First-principles data

TiAl(101) on Ga2O3(100) (β-gallia structure); r2SCAN+rVV10 (remark: this method failed its lab check); ideal work of separation: 1.28 J m⁻²; work of adhesion (capped at twice the metal surface energy): 1.28 J m⁻²; contact angle: 112 degrees
Pt(111)/ZrO₂(100) (polar orthorhombic hafnia type) interface; r2SCAN+rVV10 (remark: this method failed a lab check: a work of adhesion's change between two substrates); ideal work of separation: 1.41 J m⁻²; work of adhesion (capped at twice the metal surface energy): 1.41 J m⁻²; contact angle: 109 degrees
Cr(110)/rock salt-structured HfC(001) interface; r2SCAN+rVV10; ideal work of separation: 3.07 J m⁻²; work of adhesion (capped at twice the metal surface energy): 3.07 J m⁻²; contact angle: 91 degrees; interfacial distance: 1.74 angstrom
LaMg(111)/SrSn₂As₂(0001) junction; r2SCAN+rVV10; ideal work of separation: 2.41 J m⁻²; smallest cross-interface atomic separation: 2.82 angstrom; V_CPD: -1.29 eV